First-principles data

We ran LDA on Cu₆AlSn (space group P6̄m2) (remark: doubtful: it includes the strain energy of another functional's geometry) and found that its formation energy referenced to the P63/mmc phases of Cu₃Sn and Cu₃Al is 22.59 meV atom⁻¹.